Calculated properties

DFT (r2SCAN) run on W at the Σ5 (310)[001] symmetric tilt grain boundary in fcc Ir, substituting on the most open Ir site, one solute atom per 0.94 nm² (remark: this method missed its lab check) finished: segregation energy from a substitutional site in bulk Ir (negative if bound) = 0.35 eV